First-principles data

a bilayer of α-In2Se3 (fourfold side down) on α-In2Se3 (fourfold side up) sliding from AcBbA BcCaB to AcBbA CaAbC stacking, at +2% biaxial strain, sites lettered from the bottom, anions in capitals by r2SCAN+rVV10 (remark: not checked against measurements; a layer's own planes slip at some shifts, so it may keep its form only by symmetry; a change to the β form may be easier than sliding) => activation energy for interlayer sliding 23.16 meV per unit cell, sliding barrier per area ΔE/A 1.585 meV/Å²